Relaxed structures from a DFT study of Mn on Al's site at the As core of the perfect 60° dislocation in AlAs (F-43m)

They can include metastable forms and reference structures, such as a clean host or a free molecule. Learned potentials proposed many of the starting structures, and made any amorphous part.

The defect in the dipole's cell (Al287As288Mn, charge -2, net moment 4 μB), relaxed in r2SCAN:
576
Lattice="18.933 -19.7561 -0.9002 22.6942 19.7561 0.4501 0 0 16.0645" pbc="T T T"
As 24.819 -0.427 -0.273
As 23.024 -3.703 -0.019
Al 18.33 -2.874 -0.029
Al 25.334 -2.859 -0.017
As 20.885 -6.994 0.146
Al 23.194 -6.167 0.117
As 16.091 -3.75 0.067
As 30.364 -3.417 0.134
As 20.639 -16.873 0.199
Al 23.021 -16.056 0.223
As 23.217 -13.576 0.233
As 25.619 -10.262 0.203
Al 20.946 -9.46 0.213
Al 27.965 -9.434 0.247
As 27.976 -6.911 0.173
Al 16.268 -6.193 0.218
Al 30.314 -5.98 0.23
Al 16.124 -16.061 0.269
As 16.289 -13.604 0.33
Al 18.595 -12.756 0.265
Al 25.585 -12.761 0.264
As 18.637 -10.295 0.264
As 11.119 -0.638 0.344
Al 14.07 -9.496 0.391
As 14.011 -7.068 0.396
Al 11.624 -3.014 0.422
Al 32.915 -2.757 0.432
As 11.782 -10.312 0.52
Al 9.462 -6.376 0.63
As 40.485 -0.441 0.603
Al 35.988 0.418 0.625
As 7.141 -7.06 0.74
As 33.61 -0.372 0.669
As 9.45 -3.994 0.759
As 36.513 2.845 0.786
Al 5.175 -2.826 0.892
Al 34.483 7.031 0.909
Al 1.222 0.447 1.05
Al 32.17 3.934 0.966
As 32.165 6.339 1.02
As 5.761 -0.422 1.092
Al 8.217 0.37 1.072
As 8.897 2.748 1.096
As 29.899 3.156 1.144
Al 29.844 10.285 1.12
Al 11.338 3.445 1.23
As 11.329 6.008 1.233
Al 27.575 7.098 1.211
As 13.675 9.456 1.237
As 27.537 9.519 1.222
As 25.326 6.187 1.312
Al 13.651 6.93 1.295
As 20.683 9.448 1.332
Al 16.02 10.274 1.305
Al 22.99 10.292 1.307
As 16.092 12.761 1.304
As 23.05 12.751 1.334
Al 18.451 13.567 1.348
Al 25.355 13.62 1.296
As 16.25 2.844 1.426
Al 25.465 3.737 1.374
As 18.411 6.152 1.368
Al 20.72 6.984 1.363
As 18.66 16.03 1.404
As 25.543 16.07 1.375
Al 21.035 16.884 1.414
As 14.413 -0.527 1.524
As 23.218 2.861 1.466
Al 18.557 3.685 1.456
Al 16.654 0.391 1.626
As 21.356 -0.437 1.712
As 28.254 -0.371 1.709
Al 23.62 0.422 1.698
Al 30.275 0.889 1.872
As 19.519 -3.715 2.001
As 26.621 -3.65 2.034
Al 21.798 -2.876 1.96
As 24.403 -6.971 2.14
Al 19.707 -6.171 2.146
Al 14.915 -2.913 2.055
Al 28.967 -2.753 2.072
Al 19.544 -16.042 2.226
Al 22.066 -12.752 2.238
As 22.113 -10.277 2.222
Al 24.443 -9.452 2.211
As 17.425 -7.017 2.225
Al 26.731 -6.13 2.16
As 17.21 -16.905 2.265
As 19.729 -13.579 2.265
As 29.138 -10.303 2.269
Al 17.493 -9.468 2.277
As 31.488 -6.877 2.265
Al 15.187 -12.753 2.352
As 15.206 -10.312 2.384
Al 12.865 -6.27 2.42
Al 33.87 -6.134 2.406
As 12.74 -3.853 2.412
As 34.043 -3.658 2.45
Al 10.631 -9.54 2.549
Al 36.476 -2.867 2.516
As 10.606 -7.138 2.611
As 37.049 -0.449 2.626
Al 39.413 0.418 2.62
Al 32.64 0.665 2.715
Al 6.054 -6.208 2.77
Al 8.448 -3.09 2.803
Al 35.497 3.765 2.815
As 6.136 -3.777 2.876
As 33.207 3.042 2.944
As 35.587 6.196 2.896
As 9.013 -0.72 3.107
As 2.284 -0.422 3.054
Al 4.652 0.445 3.087
As 5.173 2.833 3.109
Mn 7.644 3.619 3.136
Al 31.024 7.103 3.051
As 30.996 9.513 3.107
Al 28.775 3.927 3.171
As 7.804 6.17 3.155
As 28.725 6.337 3.205
Al 10.144 6.921 3.217
Al 12.513 10.348 3.226
Al 26.41 10.329 3.244
As 12.657 2.734 3.287
As 14.882 6.129 3.323
Al 24.175 7.01 3.324
As 17.194 9.443 3.322
As 24.127 9.462 3.309
Al 19.523 10.269 3.34
As 26.441 12.764 3.29
Al 13.127 0.275 3.43
As 26.61 2.905 3.385
Al 14.978 3.639 3.394
As 21.89 6.161 3.375
Al 17.21 6.964 3.363
As 19.594 12.735 3.354
Al 21.923 13.579 3.351
As 22.13 16.035 3.414
Al 24.466 16.915 3.396
As 19.769 2.86 3.486
Al 22.049 3.703 3.461
As 17.882 -0.441 3.679
As 24.819 -0.427 3.744
Al 20.151 0.412 3.682
Al 27.055 0.486 3.676
As 23.024 -3.702 3.998
Al 18.33 -2.874 3.986
Al 25.334 -2.859 3.999
Al 23.193 -6.166 4.134
As 16.09 -3.749 4.083
As 20.64 -16.873 4.238
Al 23.024 -16.056 4.203
As 23.217 -13.576 4.243
Al 25.584 -12.759 4.233
As 25.619 -10.26 4.237
Al 20.946 -9.459 4.226
As 20.885 -6.994 4.162
As 27.976 -6.91 4.191
Al 16.267 -6.193 4.233
Al 30.314 -5.98 4.246
As 30.364 -3.417 4.151
Al 16.124 -16.061 4.286
As 16.289 -13.603 4.347
Al 18.596 -12.756 4.279
As 18.637 -10.295 4.28
Al 27.965 -9.434 4.258
Al 14.069 -9.495 4.406
As 14.011 -7.067 4.412
Al 11.625 -3.013 4.438
Al 32.914 -2.757 4.449
As 11.121 -0.637 4.365
As 11.782 -10.312 4.536
Al 9.462 -6.375 4.643
As 40.486 -0.441 4.623
Al 35.987 0.419 4.643
As 33.608 -0.371 4.686
As 7.141 -7.06 4.755
As 9.45 -3.993 4.77
As 36.513 2.845 4.803
Al 5.176 -2.825 4.907
Al 34.483 7.03 4.925
Al 32.17 3.934 4.983
As 32.165 6.339 5.036
As 5.764 -0.419 5.091
Al 1.223 0.448 5.068
Al 8.218 0.38 5.107
Al 29.844 10.285 5.136
As 8.908 2.762 5.181
As 29.899 3.154 5.16
As 11.332 6.008 5.238
Al 27.574 7.098 5.227
As 27.537 9.519 5.238
Al 11.346 3.443 5.282
As 25.326 6.187 5.328
Al 13.652 6.931 5.31
As 20.683 9.448 5.348
As 13.675 9.457 5.252
Al 16.02 10.274 5.322
Al 22.99 10.292 5.323
As 16.092 12.761 5.32
Al 25.355 13.62 5.312
As 16.25 2.844 5.44
Al 25.465 3.737 5.39
As 18.411 6.153 5.384
Al 20.72 6.984 5.379
As 23.05 12.751 5.35
Al 18.451 13.567 5.365
As 18.66 16.03 5.421
As 25.544 16.071 5.389
Al 21.035 16.884 5.431
As 14.415 -0.528 5.538
As 23.217 2.861 5.482
Al 18.557 3.685 5.471
Al 16.655 0.391 5.643
As 21.355 -0.437 5.728
As 28.254 -0.372 5.726
Al 23.619 0.422 5.714
Al 30.273 0.889 5.9
As 19.518 -3.715 6.017
Al 21.798 -2.876 5.976
As 26.621 -3.651 6.05
Al 14.916 -2.913 6.071
Al 28.966 -2.753 6.088
Al 19.535 -16.038 6.247
Al 22.064 -12.75 6.244
As 22.11 -10.276 6.238
Al 24.438 -9.446 6.23
As 17.425 -7.017 6.241
As 24.401 -6.967 6.16
Al 19.706 -6.171 6.162
Al 26.73 -6.13 6.177
As 17.205 -16.904 6.286
As 19.727 -13.576 6.282
As 29.125 -10.322 6.283
Al 17.492 -9.468 6.292
As 31.483 -6.886 6.282
Al 15.187 -12.753 6.368
As 15.205 -10.312 6.4
Al 12.864 -6.269 6.437
Al 33.867 -6.139 6.422
As 12.74 -3.852 6.429
As 34.041 -3.661 6.466
Al 36.475 -2.869 6.533
Al 10.631 -9.539 6.564
As 10.605 -7.136 6.626
As 37.048 -0.449 6.643
Al 39.412 0.417 6.638
Al 32.641 0.665 6.734
Al 6.053 -6.212 6.786
Al 8.449 -3.109 6.82
Al 35.497 3.765 6.832
As 6.134 -3.781 6.891
As 35.587 6.196 6.913
As 33.207 3.042 6.96
As 9.018 -0.743 7.12
As 2.309 -0.406 7.068
Al 4.695 0.449 7.093
As 5.252 2.878 7.116
Al 7.71 3.619 7.138
Al 31.024 7.103 7.067
As 30.996 9.513 7.123
Al 28.775 3.928 7.186
As 7.789 6.122 7.163
As 28.725 6.338 7.221
Al 10.16 6.899 7.224
Al 12.507 10.335 7.24
As 12.683 2.731 7.311
As 14.886 6.13 7.338
Al 24.175 7.009 7.34
As 17.196 9.445 7.338
As 24.127 9.462 7.325
Al 26.409 10.327 7.26
As 26.44 12.763 7.306
Al 13.132 0.268 7.448
As 26.61 2.904 7.4
Al 14.997 3.641 7.417
As 21.89 6.161 7.391
Al 17.214 6.966 7.38
Al 19.525 10.27 7.356
As 19.596 12.737 7.37
Al 21.926 13.582 7.367
As 22.137 16.04 7.43
Al 24.477 16.924 7.41
As 19.768 2.86 7.501
Al 22.049 3.703 7.477
As 17.884 -0.442 7.695
Al 20.151 0.413 7.699
Al 27.054 0.485 7.692
As 24.818 -0.427 7.759
As 23.023 -3.702 8.015
Al 18.33 -2.874 8.003
Al 25.333 -2.859 8.016
As 16.09 -3.75 8.098
As 20.666 -16.871 8.241
Al 23.049 -16.042 8.227
As 25.622 -10.278 8.244
Al 20.943 -9.459 8.243
As 20.884 -6.994 8.178
As 27.975 -6.917 8.206
Al 16.267 -6.193 8.249
Al 23.192 -6.165 8.152
As 30.363 -3.421 8.167
Al 16.121 -16.06 8.306
As 23.208 -13.569 8.259
Al 18.594 -12.753 8.296
Al 25.572 -12.777 8.264
As 18.635 -10.293 8.297
Al 27.965 -9.441 8.275
Al 30.312 -5.985 8.262
As 16.288 -13.602 8.363
Al 14.069 -9.495 8.422
As 14.011 -7.067 8.428
As 11.121 -0.636 8.385
Al 11.626 -3.013 8.456
Al 32.914 -2.759 8.465
As 11.782 -10.312 8.551
As 40.494 -0.439 8.637
Al 9.464 -6.381 8.661
As 33.61 -0.373 8.703
Al 35.988 0.418 8.66
As 7.142 -7.061 8.771
As 9.455 -4 8.789
As 36.511 2.846 8.821
Al 5.171 -2.834 8.922
Al 34.483 7.03 8.94
Al 32.168 3.934 8.998
As 5.752 -0.423 9.113
Al 8.196 0.342 9.11
Al 1.234 0.448 9.08
As 32.165 6.339 9.052
As 8.856 2.761 9.174
As 29.897 3.155 9.175
Al 27.575 7.098 9.243
Al 29.844 10.284 9.152
Al 11.358 3.457 9.279
As 11.331 6.009 9.258
As 25.326 6.187 9.344
Al 13.66 6.931 9.325
As 13.673 9.455 9.268
As 27.537 9.519 9.254
Al 16.02 10.274 9.337
Al 22.991 10.292 9.34
As 16.092 12.76 9.336
Al 25.354 13.619 9.328
Al 25.465 3.737 9.405
As 18.413 6.153 9.4
Al 20.721 6.984 9.395
As 20.684 9.448 9.365
As 23.049 12.751 9.367
Al 18.451 13.567 9.38
As 18.662 16.03 9.437
As 25.54 16.071 9.406
Al 21.039 16.885 9.446
As 16.257 2.843 9.461
As 23.218 2.862 9.497
Al 18.563 3.685 9.49
As 14.418 -0.529 9.556
As 21.356 -0.437 9.744
As 28.253 -0.373 9.741
Al 16.659 0.389 9.66
Al 23.62 0.422 9.73
Al 30.274 0.887 9.903
As 19.519 -3.715 10.033
Al 21.797 -2.874 9.992
As 26.62 -3.654 10.066
Al 14.918 -2.916 10.088
Al 28.965 -2.755 10.104
Al 24.441 -9.458 10.244
As 24.402 -6.977 10.172
Al 19.706 -6.172 10.178
Al 26.73 -6.133 10.193
As 17.217 -16.904 10.297
Al 19.553 -16.039 10.258
As 19.727 -13.577 10.297
Al 22.06 -12.748 10.271
As 22.109 -10.276 10.254
As 29.124 -10.325 10.302
Al 17.491 -9.467 10.309
As 17.424 -7.016 10.257
As 31.483 -6.888 10.298
Al 15.186 -12.751 10.385
As 15.204 -10.311 10.416
Al 33.867 -6.14 10.438
As 12.742 -3.853 10.446
Al 12.866 -6.27 10.453
As 34.041 -3.662 10.482
Al 36.477 -2.869 10.548
Al 10.632 -9.542 10.581
As 10.607 -7.141 10.643
As 37.052 -0.45 10.658
Al 39.418 0.418 10.652
Al 32.638 0.665 10.748
Al 6.054 -6.211 10.802
Al 8.45 -3.106 10.833
Al 35.492 3.766 10.847
As 6.136 -3.779 10.908
As 35.586 6.197 10.929
As 33.204 3.042 10.976
As 9.017 -0.735 11.136
As 2.306 -0.406 11.087
Al 4.689 0.446 11.12
As 5.242 2.877 11.144
Al 31.024 7.103 11.083
As 30.997 9.513 11.139
Al 7.681 3.627 11.169
Al 28.775 3.927 11.203
As 7.787 6.123 11.186
As 28.725 6.337 11.237
Al 10.162 6.899 11.25
As 12.667 2.73 11.32
As 24.127 9.462 11.341
Al 12.508 10.334 11.258
Al 26.41 10.328 11.276
As 26.441 12.764 11.322
As 26.609 2.904 11.417
Al 14.991 3.64 11.428
As 14.884 6.129 11.356
As 21.891 6.161 11.408
Al 17.214 6.965 11.396
Al 24.176 7.01 11.356
As 17.195 9.444 11.354
Al 19.524 10.27 11.372
As 19.596 12.737 11.386
Al 21.926 13.582 11.383
As 22.136 16.04 11.446
Al 24.475 16.923 11.428
Al 13.133 0.265 11.462
As 19.773 2.86 11.518
Al 22.053 3.703 11.493
As 17.885 -0.443 11.712
Al 20.153 0.412 11.715
Al 27.055 0.485 11.708
As 24.819 -0.428 11.775
As 23.023 -3.702 12.028
Al 18.331 -2.875 12.019
Al 25.333 -2.86 12.031
As 16.092 -3.751 12.116
As 20.884 -6.994 12.194
As 27.975 -6.918 12.222
Al 23.192 -6.166 12.164
As 30.363 -3.421 12.182
As 20.665 -16.872 12.26
Al 16.121 -16.06 12.313
Al 23.048 -16.043 12.265
As 23.208 -13.57 12.28
Al 18.594 -12.753 12.313
Al 25.572 -12.778 12.297
As 18.635 -10.293 12.312
As 25.622 -10.279 12.261
Al 20.943 -9.46 12.261
Al 27.965 -9.442 12.295
Al 16.268 -6.194 12.266
Al 30.312 -5.985 12.279
As 16.288 -13.603 12.378
Al 14.069 -9.496 12.439
As 14.011 -7.068 12.445
As 11.122 -0.635 12.4
Al 11.626 -3.014 12.472
Al 32.914 -2.759 12.48
As 11.782 -10.312 12.569
Al 9.464 -6.382 12.675
As 33.608 -0.372 12.717
As 40.493 -0.44 12.653
Al 35.987 0.418 12.672
As 7.142 -7.061 12.787
As 9.454 -4 12.801
As 36.511 2.845 12.832
Al 5.171 -2.835 12.94
Al 32.169 3.934 13.015
Al 34.483 7.031 12.958
As 5.75 -0.424 13.134
Al 8.194 0.341 13.131
Al 1.233 0.448 13.102
As 32.165 6.339 13.069
As 8.855 2.76 13.17
As 29.897 3.155 13.193
Al 29.844 10.284 13.168
Al 11.357 3.456 13.298
As 11.33 6.009 13.278
Al 13.66 6.93 13.344
Al 27.575 7.098 13.259
As 13.673 9.454 13.286
As 27.537 9.519 13.27
Al 25.354 13.619 13.345
Al 25.465 3.737 13.422
As 18.412 6.153 13.416
As 25.326 6.186 13.36
Al 20.721 6.984 13.411
As 20.684 9.448 13.38
Al 16.02 10.273 13.354
Al 22.991 10.292 13.356
As 16.092 12.76 13.353
As 23.049 12.751 13.383
Al 18.451 13.567 13.397
As 25.54 16.07 13.423
As 16.257 2.842 13.471
As 23.218 2.861 13.515
Al 18.563 3.685 13.503
As 18.662 16.03 13.453
Al 21.038 16.885 13.463
As 14.417 -0.53 13.571
Al 16.658 0.39 13.675
Al 23.62 0.422 13.746
As 21.356 -0.438 13.761
As 28.254 -0.372 13.757
Al 30.274 0.889 13.926
As 19.519 -3.716 14.05
Al 21.799 -2.876 14.009
As 26.621 -3.651 14.081
Al 14.917 -2.916 14.104
Al 28.966 -2.754 14.12
As 24.401 -6.969 14.185
Al 19.707 -6.172 14.195
Al 26.73 -6.13 14.208
As 17.204 -16.905 14.308
Al 19.534 -16.038 14.269
As 19.727 -13.576 14.312
Al 22.064 -12.75 14.297
As 22.11 -10.276 14.27
As 29.124 -10.323 14.319
Al 17.492 -9.468 14.326
Al 24.438 -9.447 14.258
As 17.425 -7.017 14.274
As 31.483 -6.887 14.314
Al 15.187 -12.753 14.401
As 15.205 -10.312 14.432
Al 12.865 -6.271 14.469
Al 33.867 -6.139 14.455
As 12.742 -3.854 14.461
As 34.04 -3.662 14.497
Al 10.631 -9.539 14.598
Al 36.475 -2.869 14.564
As 10.605 -7.136 14.661
As 37.048 -0.45 14.672
Al 39.412 0.417 14.666
Al 6.053 -6.212 14.818
Al 8.451 -3.112 14.847
Al 32.641 0.665 14.764
As 6.135 -3.781 14.925
Al 35.497 3.765 14.863
As 35.587 6.196 14.945
As 33.207 3.042 14.992
As 9.012 -0.747 15.149
As 2.308 -0.407 15.105
Al 4.694 0.448 15.148
Al 31.024 7.104 15.1
As 5.249 2.877 15.171
Al 7.707 3.616 15.2
Al 28.775 3.928 15.219
As 7.788 6.12 15.211
As 30.996 9.514 15.156
As 12.68 2.732 15.331
As 28.725 6.338 15.254
Al 10.159 6.898 15.275
Al 12.507 10.335 15.276
Al 26.409 10.327 15.292
As 26.44 12.763 15.338
As 26.61 2.905 15.434
Al 14.995 3.641 15.44
As 14.885 6.13 15.373
As 21.89 6.161 15.424
Al 17.213 6.966 15.412
Al 24.175 7.009 15.372
As 17.196 9.445 15.37
As 24.127 9.461 15.357
Al 19.525 10.27 15.388
As 19.596 12.737 15.402
Al 21.926 13.582 15.4
Al 24.476 16.924 15.447
Al 13.131 0.268 15.477
As 19.769 2.86 15.535
Al 22.05 3.703 15.509
As 22.137 16.04 15.463
As 17.883 -0.442 15.728
Al 20.152 0.412 15.731
Al 27.055 0.485 15.724
